Calculated properties

- α-quartz SiO2(0001) with 9.7 F per nm², etch step (*O)SiF3 + ClF3(g) → *OClF2 + SiF4(g) (ClF3 breaking the last Si-O back bond; once the site has reacted with 1 HF), 1.44 nm² cell: r2SCAN+rVV10 (remark: this method missed its lab check on barriers; a higher saddle may lie on the way; a lower path may exist; the saddle covers only a later part of the step; the saddle covers only part of the step) activation energy of the reverse reaction starting from the adsorbed products 1.64 eV